Computed values

rutile ruthenia, F substitutional on O (FO), 1 out of 16; rVV10; electronic DOS in a window of about ±0.4 eV centered on the Fermi energy: 0.665 states/eV per atom